Simulation summary

- phosphorus-containing Σ = 3 (111)[1-10] symmetrical tilt (coherent twin) boundary in face-centred cubic Rh, 1.33 solute atoms/nm²: RPBE (remark: the same calculation in r2SCAN missed its lab check) lowest segregation energy E_seg,min with respect to the most stable solute site in bulk Rh (negative if bound) -0.07 eV